Calculated properties

PBE+D3(BJ) predicts that a 2D sheet of PtSSe (two layers, parallel, Se over Pt) has a lattice constant a of 3.620 Å, a mean distance to the nearest neighbour of 2.442 Å, a height between the outermost atoms of 8.040 Å and a spacing of the two layers' centres of 5.469 Å.
WC gives MnRuO3 (R3c, no. 161) a density of states within about 0.4 eV of the Fermi level of 0.463 states/eV per atom, a spin polarisation near the Fermi level of 64.89 % and a largest spin moment on one atom of 3.305 μB.
SevenNet-l3i5+D3(BJ) (machine-learned potential) gives ZrSnSSe3 (P3m1, no. 156) (2 + 2 superlattice) a volume of 24.6 Å³/atom.
DFT-PBE predicts that CsK3Cd2Hg2Sb4 (Pm, no. 6) (1 + 1 superlattice) has a formation energy of -0.38 eV/atom.